First-principles data

When the gas-phase dissociative ionization e⁻ + PH(tBu) → P(tBu) + H⁺ + 2 e⁻ is calculated with CCSD(T)//ωB97X-D3(BJ) (remark: not checked against measurements), the thermochemical threshold at 0 K is 16.81 eV.

When the gas-phase dissociative electron attachment e⁻ + TiMe2 → TiMe⁻ + CH3 is calculated with B2GP-PLYP-D3(BJ)//ωB97X-D3(BJ) (remark: not checked against measurements), the thermochemical threshold at 0 K is 1.96 eV.

We ran r2SCAN-D4//ωB97X-D3(BJ) on Mg(NH2)⁻ formation by electron attachment to gas-phase MgBr(NH2) with loss of a neutral bromine atom (remark: not checked against measurements) and found that its thermochemical threshold at 0 K is 3.29 eV.

We ran r2SCAN-D4//ωB97X-D3(BJ) on the gas-phase DEA pathway of Mo(C4H6)(CO)3 with Mo(C4H6)(CO)2⁻ as the ionic fragment and CO as the neutral fragment (ligand: butadiene) (remark: not checked against measurements) and found that its thermochemical threshold at 0 K is 0.60 eV.

When dissociative electron capture by gaseous TaOI to give TaI + O⁻ is calculated with B2GP-PLYP-D3(BJ)//ωB97X-D3(BJ) (remark: not checked against measurements; a ground state's spin is unsure), the thermochemical threshold at 0 K is 7.19 eV.

We ran B2GP-PLYP-D3(BJ)//ωB97X-D3(BJ) on the gas-phase dissociative electron attachment e⁻ + RuCp(CO) → Ru(CO)⁻ + Cp (remark: not checked against measurements; spin-contaminated) and found that its thermochemical threshold at 0 K is 2.67 eV.

We ran CCSD(T)//ωB97X-D3(BJ) on the gas-phase dissociative electron attachment e⁻ + GaMe2(SMe) → GaMe2 + SMe⁻ (remark: not checked against measurements) and found that its thermochemical threshold at 0 K is 1.85 eV.

We ran CCSD(T)//ωB97X-D3(BJ) on the gas-phase ion-pair formation e⁻ + SnMe3(OH) → SnMe2(OH)⁺ + CH3⁻ + e⁻ (remark: not checked against measurements) and found that its thermochemical threshold at 0 K is 9.55 eV.

When the gas-phase dissociative ionization e⁻ + Ir(MeCp)(chd) → Ir(MeCp) + chd⁺ + 2 e⁻ (chd: 1,3-cyclohexadiene) is calculated with B2GP-PLYP-D3(BJ)//ωB97X-D3(BJ) (remark: not checked against measurements), the thermochemical threshold at 0 K is 13.26 eV.

We ran r2SCAN-D4//ωB97X-D3(BJ) on the gas-phase dissociative ionization e⁻ + IrCp(CO)(PMe3) → Ir(CO)(PMe3)⁺ + Cp + 2 e⁻ (remark: not checked against measurements) and found that its thermochemical threshold at 0 K is 10.53 eV.

When e + IrOI → I + IrO+ + 2e (dissociative ionization, gas phase) is calculated with r2SCAN-D4//ωB97X-D3(BJ) (remark: not checked against measurements; a ground state's spin is unsure), the thermochemical threshold at 0 K is 12.24 eV.

We ran B2GP-PLYP-D3(BJ)//ωB97X-D3(BJ) on the gas-phase dissociative ionization e⁻ + ZnMe2 → ZnMe⁺ + CH3 + 2 e⁻ (remark: not checked against measurements) and found that its thermochemical threshold at 0 K is 10.31 eV.

We ran r2SCAN-D4//ωB97X-D3(BJ) on the gas-phase ion-pair formation e⁻ + MoCpCl → MoCl⁺ + Cp⁻ + e⁻ (remark: not checked against measurements) and found that its thermochemical threshold at 0 K is 10.22 eV.

We ran r2SCAN-D4//ωB97X-D3(BJ) on SnI2⁻ formation by electron attachment to gas-phase SnOI2 with loss of a neutral oxygen atom (remark: not checked against measurements) and found that its thermochemical threshold at 0 K is 0.76 eV.

We ran ωB97M-V//ωB97X-D3(BJ) on the gas-phase ion-pair formation e⁻ + HfCl(OMe)3 → Hf(OMe)3⁺ + Cl⁻ + e⁻ (remark: not checked against measurements) and found that its thermochemical threshold at 0 K is 7.80 eV.

We ran ωB97M-V//ωB97X-D3(BJ) on the gas-phase ion-pair formation e⁻ + Co2(CO)8 → Co(CO)4⁺ + Co(CO)4⁻ + e⁻ (remark: not checked against measurements; a ground state's spin is unsure) and found that its thermochemical threshold at 0 K is 5.32 eV.